a single Pd adatom at a triangular-microfacet step edge (B step) on the (111) face of Au was studied in transition-state theory on PBEsol with r²SCAN+rVV10's prefactor (remark: the same calculation in r2SCAN+rVV10 missed its lab check on barriers; the prefactor is assumed, and may be tenfold off), where its exchange rate per path for step descent at 25 °C equals 9e+06 s⁻¹, its exchange rate per path for step descent at 100 °C equals 1.1e+08 s⁻¹, its exchange rate per path for step descent at 250 °C equals 1.9e+09 s⁻¹ and its exchange rate per path for step descent at 400 °C equals 9.2e+09 s⁻¹.
Within DD-r²SCAN, a defect pair of a substitutional gallium impurity at the silicon site and a substitutional fluorine impurity at the carbon site in 4H-silicon carbide in P6₃mc, No. 186 (minimum-energy configuration at every charge state) (remark: not checked against measurements) is found to have a relaxation volume in charge state 0 of 8.2 Å3, a rate of change of formation energy with (001) in-plane biaxial tensile strain at charge 0 of -70 meV/%, a lowest slope of formation energy vs. tensile strain among defect orientations, uniaxial stress along [100], charge 0 of -71 meV/% and a highest slope of formation energy vs. tensile strain among defect orientations, uniaxial stress along [100], charge 0 of 59 meV/%.
An O atom (neighbours Ga at 1.85 Å (which has 5 O), In at 2.05 Å (5 O), In at 2.12 Å (5 O); 2.39 Å from the defect) at an O vacancy (charge +2; the missing O was bonded to 3 In and 1 Ga; nearest metals In at 2.2 Å, Ga at 2.2 Å, In at 2.3 Å, In at 2.5 Å and In at 3.3 Å) in amorphous In-Ga oxide (In:Ga = 3:1) was studied in r²SCAN with a full core hole (remark: such values missed their lab check; a learned potential made the glass; the structure isn't a minimum in HSE06), where its change in oxygen K-edge X-ray absorption onset energy from that of the same atom without the defect equals -0.36 eV and its shift in the center of gravity of the O K-edge absorption relative to the same atom without the defect equals 0.07 eV.
the gas-phase protolysis TiCp(OH)Cl2 + H2O → TiCp(OH)2Cl + HCl was studied in PBE0-D3(BJ)//ωB97X-D3(BJ) (remark: the same calculation in ωB97M-V missed its lab check on activation energies; the saddle lies below the separated products), where its enthalpy of the singlet transition state relative to the separated reactants at 298 K equals 24.7 kJ mol⁻¹.